Calculated properties

Formula, Space group, System, Functional, Remark, Result
fluorine-passivated Si(100)-2×1 surface with one fluorine atom on each dimer atom, -, "etch step (*Si)2(*SiF)SiF → the surface without it + SiF2(g) (SiF2 leaving, with its neighbour's F; doped with P; P in place of a subsurface Si, two bonds from the site), periodic slab with a lateral area of 1.18 nm²", r²SCAN+rVV10, "not checked against measurements; a state is metallic, and so sensitive to the k-mesh; for the first to leave a perfect terrace; for very heavy doping, and the dopant's effect is uncertain by about 0.1 eV", "reaction energy to the adsorbed final state, before desorption 3.83 eV"
H-terminated Ge(001)-(2×1) except at the reaction site, -, "reaction B2H6(g) → BH3* + BH3(g) (dissociative adsorption; one BH3 stays on the Ge atom) at the two atoms of one dimer (bare Ge and bare Sn), 2.56 nm² slab cell", r²SCAN+rVV10, -, formed B-Ge bond length in the final state (FS) 2.08 Å
interstitial-type O defect near the interface of a monoclinic ZrO₂(001) layer on non-crystalline SiO₂, -, "2.4 Å into the monoclinic ZrO2 from interface 1, bonded to 1 O at charge +2, bonded to 1 Si + 1 Zr at charge -2", HSE06, one site in one model; a metastable level; the defect moves or rebonds away from this site; this method missed its lab check, "+1/0 transition energy with respect to the valence-band top of monoclinic ZrO₂ 1.07 eV; E_CBM(monoclinic ZrO₂) − ε(+1/0) 4.14 eV; +1/0 CTL referenced to the VBM of amorphous SiO₂ 1.60 eV; EC − Et (+1/0, a-SiO₂) 5.87 eV; 0/-1 transition energy with respect to the valence-band top of monoclinic ZrO₂ 2.49 eV; E_CBM(monoclinic ZrO₂) − ε(0/-1) 2.72 eV"
Al₃O₃N (amorphous), -, "reaction Al-N + NH3 → Al-NH2 + H-N of one molecule with one Al-N bond, for a single site chosen for its low-energy transition state, bond length 2.04 Å, the Al under attack bound to 1 O and 3 N and the departing N to 4 Al, Al–N–Al angles to the bond 107°, 110° and 112°", r²SCAN+rVV10, this method missed its lab check on reaction energies; a learned potential made the glass; other bonds change too; the search is unsure in glasses with a metal, free energy change of the reaction at 25 °C with every gaseous species at 1 bar 0.76 eV; free energy change of the reaction at 400 °C with every gaseous species at 1 bar 1.47 eV; free energy change of the reaction at 900 °C with every gaseous species at 1 bar 2.37 eV
"GaN(0001), with three Cl for every four top Ga atoms", -, "ligand transfer Cl* + HCOOH → HCOO* + HCl, which hands HCOO to a top Ga atom (originally bonded to 3 N and 2 Cl), 1.05 nm² cell", transition-state theory on ωB97M-V//r²SCAN+rVV10, r2SCAN+rVV10 missed its lab check on barriers; a higher saddle may lie on the way; the polar slab has an unscreened field, "log10 r (r in s⁻¹ per free site) from the gas phase at 1 Torr, 150 °C -5.8; log10 r (r in s⁻¹ per free site) from the gas phase at 1 Torr, 250 °C -4.6; log10 r (r in s⁻¹ per free site) from the gas phase at 1 Torr, 350 °C -3.8; log10 of the rate coefficient in s⁻¹ for crossing the activation barrier from the adsorbed state, 150 °C -2.0; log10 of the rate coefficient in s⁻¹ for crossing the activation barrier from the adsorbed state, 250 °C 0.9; log10 of the rate coefficient in s⁻¹ for crossing the activation barrier from the adsorbed state, 350 °C 2.9"
amorphous In-Ga oxide (In:Ga = 1:1), -, "O atom (bonded to 1 In and 2 Ga; 2.54 Å from the defect) at an O vacancy with one H 3.3 Å away (charge -1; as H on metal; the missing O was bonded to 1 In and 2 Ga; the metals nearest to the vacant site are In at 1.5 Å, Ga at 1.7 Å, Ga at 2.7 Å, Ga at 3.5 Å and In at 3.7 Å)", HSE06 on r²SCAN geometries, "such values missed their lab check; a learned potential made the glass; metals trap two of the electrons, and in HSE06 such forms are almost never as stable as charge +1", ¹⁷O QCC (C_Q) 5.70 MHz
ordered Hf₀.₅Zr₀.₅O₂, Pc, "chromium-for-hafnium substitution (Cr_{Hf}), polar orthorhombic phase, Hf and Zr in alternate (001) planes, charge -2, spin 2, about C1 symmetry, nucleus: Hf with 7 O at 2.04 to 2.29 Å, 3.69 Å from the atom with the most spin", DD-PBE0 on HSE06 geometries, hardly checked against measurements for such a metal; the isotropic part lacks core polarization, ¹⁷⁷Hf Fermi contact hyperfine interaction 0.89 MHz; ¹⁷⁷Hf anisotropic hyperfine parameter b (A∥ = a + 2b) 0.08 MHz
amorphous In-Ga oxide (In:Ga = 3:1), -, "O atom (bonded to 2 In and 2 Ga; to 2 In and 1 Ga without the defect; 3.87 Å from the defect) at an O vacancy (charge +2; the missing O was bonded to 3 In and 1 Ga; nearest metals In at 2.1 Å, In at 2.2 Å, In at 2.6 Å, Ga at 2.6 Å and In at 3.6 Å)", LAK on r²SCAN geometries, such values missed their lab check; a learned potential made the glass, ¹⁷O QCC (C_Q) 2.54 MHz